[DFT (r2SCAN)] InMgLi2 (Fm-3m, no. 225): colour CIELAB (L*) = 86, colour CIELAB (a*) = -9, colour CIELAB (b*) = -6, colour CIELAB (C*) = 11
[DFT (r2SCAN)] La2LuS3 (P-3m1): interband ε2 (0.5 eV) = 38, interband ε2 (0.75 eV) = 13, interband ε2 (1 eV) = 5.5, interband ε2 (1.25 eV) = 2.9, interband ε2 (1.5 eV) = 2.1, interband ε2 (2 eV) = 2.3
[r²SCAN+rVV10] Pd2GeO6 (C2/m): hole density of states mass = 5.0 m_e, effective density of valence states at 300 K = 2.8e+20 per cm³, distance to the next valence band = 0.39 eV
[r²SCAN+rVV10] SnAuYTe3 (P21/m, no. 11): mean Bader basin volume (Y) = 16.0 Å³, mean Bader basin volume (Au) = 23.7 Å³, mean Bader basin volume (Sn) = 25.3 Å³, mean Bader basin volume (Te) = 37.4 Å³
[DFT (r2SCAN)] Zn3Cu3Ir2 (Pmmm, no. 47): width of hyperbolic range = 0.00 eV, mean interband ε2 from 800 to 2500 nm = 23
[r²SCAN+rVV10] Bi5In2Ba5 (C2/m, no. 12): bulk modulus = 30 GPa
[r²SCAN with spin–orbit coupling] GeIBr (P3m1, no. 156): valence spin splitting = 100 meV, conduction spin splitting = 21 meV, conduction spin splitting coefficient α = 0.51 eV Å
[DFT (r2SCAN)] BaCuIn2Sn (I4mm): field gradient Vzz (Ba) = 5.30 ×10²¹ V/m², field gradient's asymmetry (Ba) = 0.00, quadrupole coupling size (Ba) = 30.3 MHz, highest NQR line (Ba) = 15.1 MHz, field gradient Vzz (Cu) = -1.08 ×10²¹ V/m², field gradient's asymmetry (Cu) = 0.00